First-principles data

According to HISS, interstitial O near the Al$_{2}$O$_{3}$/Ga-terminated GaAs(001) interface (2.4 Å into the GaAs from interface 2, the lower cation-terminated (001) face of GaAs against Al2O3, bonded to 1 As + 1 Ga at charge 0, bonded to 4 Ga at charge -2) (remark: one site in one model; one charge is only metastable; its depth differs with its charge; the same calculation in HSE06 missed its lab check) has a 0/-1 CTL relative to the GaAs VBM of 3.33 eV and a 0/-2 CTL relative to the GaAs VBM of 1.80 eV. According to TASK, an H interstitial near the interface of pseudomorphic Al$_{0.25}$Ga$_{0.75}$As with GaAs(001) (5.7 Å inside GaAs from interface 1, neighbours 1 As + 1 Ga (charge +1) and 1 Ga (charge -1)) (remark: one site in one model; a metastable level in HSE06; its depth differs with its charge; the same calculation in HSE06 missed its lab check) has a 0/-1 CTL relative to the GaAs VBM of 0.34 eV. According to HSE06, HfO$_{2}$/GaAs(110) with Ga_As near the interface (7.3 Å from interface 1 toward the GaAs bulk, top (110) GaAs/HfO$_{2}$ boundary, bonds to 4 Ga) (remark: one site in one model; this method missed its lab check) has a +1/0 CTL relative to the GaAs VBM of 0.00 eV, an E$_{CBM}$(GaAs) − ε(+1/0) of 1.25 eV, an E$_{t}$ − E$_{v}$ (+1/0), a-HfO$_{2}$ of 3.39 eV, a trap level (+1/0) below E$_{C}$ of a-HfO$_{2}$ of 2.16 eV, a 0/-1 CTL relative to the GaAs VBM of 0.37 eV and an E$_{CBM}$(GaAs) − ε(0/-1) of 0.88 eV.